Q: What does r²SCAN+rVV10 give for C12H12N2O5S in P-1?
A: The calculated minimum direct energy gap is 1.92 eV.

Task: estimate the HSE06 result for K3Sr2NpO6 in C2/m.
Answer: calculated minimum direct energy gap 3.23 eV

Q: What does HSE06 give for Tl2ZnSnBr6 in R-3?
A: The calculated minimum direct energy gap is 2.86 eV, the calculated band gap with SOC is 2.31 eV and the calculated lowest direct energy gap with spin–orbit effects is 2.80 eV.

Task: estimate the HSE06 result for Au$_{2}$RbFr in Amm2, orthorhombic.
Answer: calculated minimum direct energy gap 0.22 eV and calculated band gap with SOC 0.00 eV

Q: What does HSE06 give for Li$_{4}$Mn$_{3}$VP$_{4}$O$_{16}$ in Pm, monoclinic?
A: The calculated minimum direct energy gap is 3.81 eV.

Q: What does r²SCAN+U give for KPuO2(CO3) in P63/mmc?
A: The calculated minimum direct energy gap is 2.91 eV and the calculated band gap with SOC is 2.47 eV.

Q: What does HSE06 give for Mn$_{2}$Tl$_{3}$Br$_{3}$Cl$_{4}$ in Immm, orthorhombic?
A: The calculated minimum direct energy gap is 4.36 eV and the calculated band gap with SOC is 3.90 eV.

Task: estimate the r²SCAN result for CuFe2Rh3S8 in R3m.
Answer: calculated minimum direct energy gap 0.50 eV